When Rb2V3Cl8 [C2/m] is calculated with DFT-HSE06, the size of the largest magnetic moment inside any vanadium atomic sphere is 2.50 μ_B.

We ran DFT-HSE06 on FrMoF6 [Immm] and found that its size of the largest magnetic moment inside any molybdenum atomic sphere is 0.53 μ_B.

We ran DFT-HSE06 on Cs2La10Co2I17 [C2/m] and found that its size of the largest magnetic moment inside any cobalt atomic sphere is 1.14 μ_B.

We ran DFT-HSE06 on AcCoIrO6 [P312] and found that its size of the largest magnetic moment inside any iridium atomic sphere is 1.18 μ_B and its size of the largest magnetic moment inside any oxygen atomic sphere is 0.19 μ_B.